Computed values

Formula & Space group & Theory & Reflectance (450 nm) [%] & Reflectance (550 nm) [%] & Reflectance (633 nm) [%] & Reflectance (650 nm) [%] \\
\hline
NbPd6Ag5 & Cmmm & DFT-r2SCAN & 63 & 67 & 65 & 64 \\
Sc4Ir2Pd & R-3m & DFT-r2SCAN & 42 & 53 & 53 & 53 \\